At the DFT-r2SCAN level, Mg3SnS4 (P4/mmm) (shear strain of +1.8% between the [100] and [001] directions) shows a mean nearest-neighbour distance of 2.589 Å, a shortest S nearest-neighbour distance of 2.530 Å and a longest S–X distance (X = first-shell neighbor) of 2.814 Å.